DFT results

| formula | system | functional | remark | Et − EV (+1/-1, ML WS2) [eV] | Et − EV (-1/-2, ML WS2) [eV] |
|---|---|---|---|---|---|
| sulfur vacancy with an added chlorine atom near the interface of amorphous HfO2 deposited on monolayer WS2 | d = 1.5 Å from interface 1 into ML WS2 | TASK | one site in one model; includes a wider rearrangement of the stack; its depth differs with its charge; the same calculation in HSE06 missed its lab check | 1.41 | 1.53 |